Compound, Case, Theory, Remark, Co-adsorption energy of both molecules before reaction (negative if bound) [eV]
"NH2/NH-terminated β-Si3N4(0001) (6.0 NH2/nm², 6.0 NH/nm²)", "etch step (*N)2(*NH)Si(OCH3) + HF(g) + H2O(g) → (*N)2(*NH)SiF + CH3OH(g) + H2O(g) (HF replacing OCH3, with H2O as the proton's relay), 1.50 nm² cell", RPBE//r2SCAN+rVV10, not checked against measurements; a proton is already shared or passed in the adsorbed state, -0.82
α-cristobalite SiO2(101) with 4.9 NH2 per nm², "etch step (*O)3SiF + HF(g) + H2O(g) → (*O)2SiF2 + *OH + H2O(g) (HF breaking the Si-O back bond, with H2O as the proton's relay), 1.63 nm² cell", rev-vdW-DF2//r2SCAN+rVV10, "not checked against measurements; a proton is already shared or passed in the adsorbed state; other bonds change too; the surface is metastable, as it has a lower form", -1.18
"amorphous Si2N2O surface bearing 1.7 NH2 groups, 3.4 OH groups and 3.4 NH groups per square nanometer", "etch step (*NH)2(*O)Si(OH) + HF(g) + HF(g) → (*NH)2(*O)SiF + HF(g) + H2O(g) (HF replacing OH, with a second HF as the proton's relay), at the Si that starts bonded to O at 1.62, O at 1.66, N at 1.70 and N at 1.73 Å, whose 1.62 Å bond breaks, 1.18 nm² cell", r2SCAN+rVV10, "not checked against measurements; one patch of a glass that a learned potential made; one site of one small amorphous model; the surface is metastable, as it has a lower form", -1.78